amorphous In-Ga-Zn-O (In:Ga:Zn = 2:1:2), Zn atom (bonded to 4 O; to 5 O without the defect; 3.99 Å from the defect) at an O vacancy holding two H (charge 0; as two H on metals; the missing O was bonded to 2 In and 1 Zn; nearest metals Zn at 2.0 Å, In at 2.1 Å, Zn at 2.9 Å, In at 3.1 Å and Zn at 3.4 Å) by HSE06 on r2SCAN geometries (remark: such values missed their lab check; a learned potential made the glass; includes a lasting rearrangement of the glass) → quadrupole coupling C_Q of ⁶⁷Zn -26.1 MHz
a-GaZnO (Ga:Zn = 1:5), Zn atom (bonded to 4 O; 3.77 Å from the defect) at an O vacancy holding two H (charge 0; as two H on metals; the missing O was bonded to 4 Zn; nearest metals Zn at 1.6 Å, Zn at 2.1 Å, Zn at 2.1 Å, Zn at 2.7 Å and Zn at 3.5 Å) by HSE06 on r2SCAN geometries (remark: such values missed their lab check; a learned potential made the glass; includes a lasting rearrangement of the glass; the sign means little, as η is near 1) → quadrupole coupling C_Q of ⁶⁷Zn -18.5 MHz
amorphous In-Ga-Zn oxide (In:Ga:Zn = 2:1:3), Zn atom (bonded to 4 O; 3.98 Å from the defect) at an O vacancy holding two H (charge +2; as one H on metal and a hydroxyl; the missing O was bonded to 3 In and 1 Zn; nearest metals In at 2.1 Å, In at 2.1 Å, Zn at 2.5 Å, In at 2.6 Å and Zn at 3.2 Å) by HSE06 on r2SCAN geometries (remark: such values missed their lab check; a learned potential made the glass; the sign means little, as η is near 1) → quadrupole coupling C_Q of ⁶⁷Zn 12.7 MHz
a-GaZnO (Ga:Zn = 2:1), Zn atom (bonded to 5 O; to 6 O without the defect; 2.43 Å from the defect) at an O vacancy (charge +2; the missing O was bonded to 2 Ga and 1 Zn; nearest metals Zn at 2.4 Å, Ga at 2.5 Å, Ga at 2.8 Å, Ga at 2.9 Å and Zn at 3.3 Å) by LAK on r2SCAN geometries (remark: such values missed their lab check; a learned potential made the glass) → quadrupole coupling C_Q of ⁶⁷Zn 27.1 MHz
amorphous In-Ga-Zn-O (In:Ga:Zn = 3:1:1), Zn atom (neighbours O at 1.84, 1.93, 1.94 and 2.10 Å; nearest metal Ga at 2.89 Å; 2.39 Å from the defect) at an O vacancy (charge +2; the missing O was bonded to 1 In, 1 Ga and 1 Zn; nearest metals In at 2.1 Å, Ga at 2.1 Å, Zn at 2.4 Å, In at 3.2 Å and Ga at 3.3 Å) by r²SCAN (remark: such values missed their lab check; a learned potential made the glass; the sign means little, as η is near 1) → quadrupole coupling C_Q of ⁶⁷Zn 29.3 MHz, field-gradient asymmetry η 0.97
a-InZnO (In:Zn = 1:3), Zn atom (bonded to 4 O; 3.08 Å from the defect) at an O vacancy holding one H (charge -1; as H on metal; the missing O was bonded to 1 In and 3 Zn; nearest metals Zn at 1.3 Å, In at 2.0 Å, Zn at 2.1 Å, Zn at 2.3 Å and Zn at 3.1 Å) by LAK on r2SCAN geometries (remark: such values missed their lab check; a learned potential made the glass; it may ionize in a larger cell; metals trap two of the electrons, and in HSE06 such forms are almost never as stable as charge +1) → quadrupole coupling C_Q of ⁶⁷Zn 15.0 MHz
amorphous In-Ga-Zn-O (In:Ga:Zn = 1:2:1), Zn atom (bonded to 4 O; 3.44 Å from the defect) (the higher in coupling of 2 such) at interstitial H (charge -1; as H on metal; nearest metals Ga at 1.6 Å, In at 2.1 Å, Zn at 2.9 Å, Zn at 3.4 Å and Zn at 3.4 Å) by HSE06 on r2SCAN geometries (remark: such values missed their lab check; a learned potential made the glass; usually not the lowest form at this charge; includes a lasting rearrangement of the glass) → quadrupole coupling C_Q of ⁶⁷Zn 21.4 MHz
amorphous In-Ga-Zn-O (In:Ga:Zn = 3:2:1), Zn atom (bonded to 4 O; 3.23 Å from the defect) at an O vacancy (charge 0; the missing O was bonded to 1 In, 1 Ga and 1 Zn; nearest metals Zn at 2.1 Å, In at 2.3 Å, Ga at 2.5 Å, Ga at 2.6 Å and Zn at 3.2 Å) by LAK on r2SCAN geometries (remark: such values missed their lab check; a learned potential made the glass) → quadrupole coupling C_Q of ⁶⁷Zn 16.9 MHz
amorphous In-Ga-Zn-O (In:Ga:Zn = 1:1:2), Zn atom (bonded to 4 O; 3.57 Å from the defect) at an O vacancy holding one H (charge -1; as H on metal; the missing O was bonded to 1 In, 1 Ga and 2 Zn; nearest metals In at 1.6 Å, Ga at 1.6 Å, Zn at 2.5 Å, Ga at 2.9 Å and Zn at 2.9 Å) by r²SCAN (remark: such values missed their lab check; a learned potential made the glass; metals trap two of the electrons, and in HSE06 such forms are almost never as stable as charge +1) → quadrupole coupling C_Q of ⁶⁷Zn -17.9 MHz, field-gradient asymmetry η 0.89
amorphous In-Ga-Zn-O (In:Ga:Zn = 2:3:1), Zn atom (bonded to 5 O at 1.97 to 2.19 Å), non-defective cell, melt-quench realization 6 by r²SCAN (remark: such values missed their lab check; a learned potential made the glass) → quadrupole coupling C_Q of ⁶⁷Zn 14.5 MHz, field-gradient asymmetry η 0.65
amorphous In-Zn oxide (In:Zn = 1:5), Zn atom (bonded to 4 O; 3.72 Å from the defect) at an O vacancy (charge 0; the missing O was bonded to 1 In and 3 Zn; nearest metals Zn at 1.7 Å, In at 1.8 Å, Zn at 2.1 Å, Zn at 2.2 Å and Zn at 3.2 Å) by HSE06 on r2SCAN geometries (remark: such values missed their lab check; a learned potential made the glass; includes a lasting rearrangement of the glass) → quadrupole coupling C_Q of ⁶⁷Zn 21.1 MHz
a-GaZnO (Ga:Zn = 1:2), Zn atom (bonded to 4 O; 3.38 Å from the defect) (the higher in coupling of 2 such) at an O vacancy holding one H (charge +1; as H on metal; the missing O was bonded to 1 Ga and 2 Zn; nearest metals Ga at 1.8 Å, Zn at 1.9 Å, Zn at 2.4 Å, Zn at 3.3 Å and Zn at 3.4 Å) by LAK on r2SCAN geometries (remark: such values missed their lab check; a learned potential made the glass) → quadrupole coupling C_Q of ⁶⁷Zn 33.2 MHz